DFT results

Q: What does DFT (LDA) give for a zinc-for-gold substitution (ZnAu) in HfAu2Al in Fm-3m (1 in 16)?
A: The electronic DOS in a window of about ±0.4 eV centered on the Fermi energy is 0.329 states/eV per atom.